Formula & Symmetry & Case & Functional & Result \\
\hline
Zr$_6$PtPb & No. 200 & - & phonons alone in r2SCAN, at 300 K & electron λ$_{mfp}$ (300 K, r2SCAN) 2.3 nm \\
TiNb2B & Pmmn & spin-orbit: if heavy & anisotropic Eliashberg theory in r2SCAN & anisotropic Eliashberg Tc with the r2SCAN functional (incl. SOC correction, if any) 10.7 K \\
LiSrAl$_2$ & No. 63 & - & r2SCAN+rVV10 & magnetic moment 0.00 μB per atom \\
Cu$_4$TiSe$_4$ & No. 160 & temperature: 300, bands: hse06, carriers: electrons, doping: 19 & r2SCAN's bands fitted to HSE06's (with spin-orbit coupling) & SOC-included HSE06 gap of the input bands 0.82 eV \\
tantalum oxytribromide & No. 84 & - & r2SCAN meta-GGA & ΔH$_f$ -1.66 eV per atom \\
c-boron arsenide & - & - & r2SCAN meta-GGA & magnetic moment 0.00 μB per atom \\
Y$_7$ZrW$_4$N$_{16}$ (001) & No. 2 & - & r2SCAN meta-GGA & surface energy per unit area 1.49 J/m2 \\
Ba$_2$Hf$_2$Ge$_3$O$_{12}$ & No. 19 & temperature: 300 & r2SCAN meta-GGA & c-axis phonon thermal conductivity κ$_{ph}$ at T = 300 K (Boltzmann transport equation, r²SCAN meta-GGA) 0.97 W m⁻¹ K⁻¹ \\
HgCdZn2S4 & I-42m & - & r2SCAN meta-GGA & mass per unit volume 5.29 g/cm³; energy relative to competing phases 27 meV atom⁻¹; atomization energy per atom 2.76 eV per atom \\
HfSi3 & Cmcm & - & r2SCAN meta-GGA & shear modulus 92 GPa; tensile modulus 223 GPa \\
BaMgHgSb$_2$ & No. 62 & temperature: 300 & r2SCAN+rVV10 & c-axis phonon thermal conductivity κ$_{ph}$ at T = 300 K (Boltzmann transport equation, r²SCAN meta-GGA) 0.38 W m⁻¹ K⁻¹ \\
Na$_3$LiBe$_2$F$_8$ & No. 14 & - & HSE06 hybrid DFT & computed E$_{gap}$ 9.58 eV \\